{"formula": "hydroxylated monoclinic HfO2(-111), with 2.3 terminal OH and 2.3 bridging OH per nm²", "case": "surface Hf atom (bonded to 6 O, and to O of the adsorbate; 2.0 Å below the adsorbate-free surface's top heavy atom) beside reacted SiMe3(OMe) (split into C3H9Si (on O) and CH3O (on Hf)), coverage 0.76 per nm²", "xc": "PBEsol ΔSCF on r²SCAN+rVV10 geometries", "remark": "its lab check passed, but had no case like this; its calibration, in a metal, may not carry over; other products may be lower; less sure for a transition metal in a compound", "core-level Hf 4f7/2 binding energy (from the vacuum level of the adsorbate-free surface, calibrated to one measured line) [eV]": 20.81}
{"formula": "a-SiO₂ functionalized with OH at 4.1 groups/nm²", "case": "Hf atom (in H2HfO2; bonded to 2 O, and to 3 O of the surface) of the adsorbed product of the step O-H* + O-Hf(OH)3* → (O)2Hf(OH)2* + H2O (earlier: HfCl4 binds at O-H and loses Cl as HCl, then H2O replaces the grafted group's Cl with OH, releasing HCl (three times)), adsorbate coverage of 0.69 per nm²", "xc": "HSE06 ΔSCF on r²SCAN+rVV10 geometries", "remark": "its lab check passed, but had no case like this; one small patch, and a learned potential made the glass; the surface is metastable, as it has a lower form; its calibration, in a metal, may not carry over; the product may have lower forms; less sure for a transition metal in a compound", "core-level Hf 4f7/2 binding energy (from the vacuum level of the adsorbate-free surface, calibrated to one measured line) [eV]": 23.11}